First-principles data

We ran RPBE//rev-vdW-DF2 on the CCHCH2CO + O → CCHCHCO + OH reaction with all species adsorbed on Ru(0001) (remark: not checked against measurements) and found that its reaction energy for separately adsorbed reactants and products is 0.34 eV.
We ran PBEsol on the face-centred cubic Rh(111) contact with a 4-atomic-layer rocksalt-structure TaC(001) interlayer (stack listed bottom to top, 5:3:5 surface unit cells, maximum strain 2.9%, twist between close-packed rows of successive crystals 14° then 14°, leads aligned) (remark: the same calculation in r2SCAN missed its lab check; an idealized interface) and found that its Wa of the upper Rh/TaC interface is 3.38 J/m2.
When a Ge atom (bonded to 3 Si at 2.39 to 2.41 Å and 1 Ge at 2.41 Å; 2.9 Å into the Si0.75Ge0.25 from the interface) in a stack of SiO2/Si0.75Ge0.25(110) strained to Si is calculated with HSE06 (remark: one small model of the interface), the ground-state IAO charge of Ge is -0.12 e.
When rock salt Al0.67Sc0.33N with La on 16.7% of the cation sites (stress-free, one quasi-random Al24Sc16La8N48 cell) is calculated with r2SCAN+rVV10, the average volume per cation is 22.95 Å3.
We ran CCSD(T)//ωB97X-D3(BJ) on the gas-phase dissociative ionization e⁻ + AlMe(OEt) → AlMe⁺ + OEt + 2 e⁻ (remark: not checked against measurements; a structure keeps a stray imaginary mode) and found that its reaction threshold energy from thermochemistry at 0 K is 11.22 eV.
We ran harmonic transition-state theory on RPBE//rev-vdW-DF2 on the dissociation step *cyclo[CH(SiH)CHCHCHCH] → *C5H5 + *SiH on MoSi2(10-11) (hexagonal, Si-terminated) and found that its log10 of the forward rate coefficient in s⁻¹ at 200 °C is 5.3, its log10 of the forward rate coefficient in s⁻¹ at 300 °C is 6.8, its log10 of the forward rate coefficient in s⁻¹ at 400 °C is 7.8 and its log₁₀(k_−1/s⁻¹), reverse step, per site with θ = 1 for each reacting adsorbate, T = 300 °C is 6.6.
When the breaking of the Ge-Si bond in a cluster model of SiGe, Ge(SiH3)(OH)2-SiH3, on reaction with F⁻ in the aqueous phase (plus 2 explicit H2O, etchant conc. 1 M, proceeding associatively) is calculated with ωB97M-V/SMD//B3LYP-D4 (remark: this method missed its lab check), the electronic energy of the post-reaction complex with respect to the separated reactants is -71.5 kJ/mol.
We ran ωB97M-V//ωB97X-D3(BJ) on gaseous MoCp(CO)2 (name: dicarbonyl(cyclopentadienyl)molybdenum) (remark: a ground state's spin is unsure; spin-contaminated) and found that its cation energy change on optimisation from the neutral molecule's geometry is -0.29 eV.